With r2SCAN+rVV10 shifted to the HSE06 gap, we obtain for C$_{8}$H$_{10}$K$_{4}$O$_{13}$ (C2, #5) a zero-frequency electronic refractive index of 1.56, an optical dielectric constant of 2.43, a real part of the complex refractive index at 589 nm of 1.57, a long-wavelength refractive-index anisotropy of 0.055, a refractive-index anisotropy at 589 nm of 0.057 and an Abbe number of 65.
Calculations on FeCoIrZn (F-43m) with r2SCAN + spin-orbit coupling yield a spin magnetization μ₀M of 1.13 T.
Calculations on Y$_{2}$FeGe$_{2}$ (C2/m, #12) with r2SCAN yield a (ρλ)_max (worst transport axis) of 72.7 ×10⁻¹⁶ Ω m².
With r2SCAN+rVV10, we obtain for C$_{11}$H$_{9}$FN$_{2}$O$_{3}$ (P$\bar{1}$, #2) an n-type DOS effective mass of 7.6 m0, an effective density of states for electrons at T = 300 K of 5.2e+20 per cm³, a ΔE to next CB of 0.03 eV, an effective hole mass of 14 m0, a density of states effective mass of holes of 10 m0 and a VB effective density of states at 300 K of 8.4e+20 per cm³.
Calculations on Bi3AlO6 (Cmc21) with r2SCAN shifted to the HSE06 gap yield a direct absorption edge (α = 1 μm⁻¹) of 4.03 eV, a theoretical optical absorption onset relative to E$_{g}$ of 0.33 eV, a direct absorption edge (α = 10 μm⁻¹) of 4.16 eV, an absorption coefficient at 589 nm from direct transitions of 0.00 per μm and an ideal solar conversion efficiency of a 0.5 micron thick PV cell without phonon-assisted absorption of 0.0 %.
With r2SCAN, we obtain for Ca$_{2}$Pd$_{3}$PtAs$_{4}$ (P$\bar{4}$m2, #115) a reflectance (λ = 450 nm) of 31 %, a reflectance (λ = 550 nm) of 53 %, a reflectance (λ = 633 nm) of 64 % and a reflectance (λ = 650 nm) of 65 %.
With r2SCAN+rVV10, we obtain for C$_{15}$H$_{15}$N$_{5}$O$_{2}$ (P$\bar{1}$, #2) a C 2p PDOS per atom integrated over occupied states of 2.8, a DOS-weighted average of E − E$_{VBM}$ over occupied C 2p states of -4.96 eV, a H 1s PDOS per atom integrated over occupied states of 0.7, a DOS-weighted average of E − E$_{VBM}$ over occupied H 1s states of -5.76 eV, an O 2p PDOS per atom integrated over occupied states of 4.4 and a DOS-weighted average of E − E$_{VBM}$ over occupied O 2p states of -3.91 eV.
With r2SCAN, we obtain for Y$_{2}$Cu$_{2}$Zn$_{15}$ (R$\bar{3}$m, #166) a V$_{zz}$(Y) of -0.85 ×10²¹ V/m², a η of the EFG at Y of 0.00, a V$_{zz}$(Cu) of -1.70 ×10²¹ V/m², a η of the EFG at Cu of 0.00, an absolute value of the nuclear quadrupole coupling constant of copper of 9.05 MHz and a max. NQR freq. (Cu) of 4.53 MHz.